Computed values

[LDA] Zr2V3Zn [R-3m] (remark: doubtful: it includes the strain energy of another functional's geometry): energy of mixing from ZrV2 and ZrZn2 in the Fd-3m structure = 13.08 meV/atom